DFT results

PBEsol run on BaFe2B2O7 (R32), Mn substituting for Fe, 1 in 6 (remark: not the ground state) finished: lattice constant a = 5.089 Å, lattice constant c = 24.98 Å, mean distance from the doped site to its 4 nearest neighbours = 1.870 Å, change in volume per atom = -2.583 %
r2SCAN run on P3 Y1 Zn3 (P6_3/mmc) finished: lattice constant a = 3.972 Å, lattice constant c = 19.78 Å
r2SCAN run on Ni3AgCu4 (Pmm2) finished: lattice constant a = 2.574 Å, lattice constant b = 7.129 Å, lattice constant c = 5.137 Å
r2SCAN run on Ag1 Al1 Y1 (P-6m2) finished: lattice constant a = 4.608 Å, lattice constant c = 7.058 Å
HSE06 run on Cs2 Ga1 Li3 O4 (Ibam) finished: lattice constant a = 5.022 Å, lattice constant b = 9.985 Å, lattice constant c = 11.90 Å
r2SCAN run on Co3 Ir3 Ti2 (R-3m) finished: lattice constant a = 5.305 Å, lattice constant c = 12.73 Å, density = 13.63 g/cm³, mean distance to the nearest neighbour = 2.617 Å, mean distance from Ir to its 12 nearest neighbours = 2.635 Å
r²SCAN+D3(BJ) run on VMo2NbSe8 (P-6m2), As substituting for Se (site 4 of 4), 1 in 24 finished: lattice constant a = 3.358 Å, lattice constant c = 25.46 Å, mean distance from the doped site to its 3 nearest neighbours = 2.564 Å, change in volume per atom = -0.302 %
r2SCAN run on Hf1 O1 Ti1 (P2/m) finished: lattice constant a = 5.012 Å, lattice constant b = 3.093 Å, lattice constant c = 5.315 Å, density = 9.771 g/cm³, mean distance to the nearest neighbour = 2.212 Å, mean distance from Ti to its 3 nearest neighbours = 2.216 Å
r2SCAN run on beta-molybdenum disilicide finished: lattice constant a = 4.584 Å, lattice constant c = 6.577 Å [experimental value: a = 4.642 Å (CrSi2 type (C40), high-temperature)]
rVV10 run on P2 Se4 Zr5 (C2/m) finished: lattice constant a = 6.462 Å, lattice constant b = 3.731 Å, lattice constant c = 19.69 Å
r2SCAN run on In1 La1 Mg2 Si1 (I4mm) finished: lattice constant a = 4.443 Å, lattice constant c = 12.13 Å, density = 4.583 g/cm³, mean distance to the nearest neighbour = 2.823 Å, shortest distance between two atoms = 2.625 Å
HSE06 run on Cs1 F5 Pb2 (I4/mmm) finished: lattice constant a = 4.762 Å, lattice constant c = 14.70 Å, density = 6.399 g/cm³, mean distance to the nearest neighbour = 2.457 Å, shortest distance between two atoms = 2.315 Å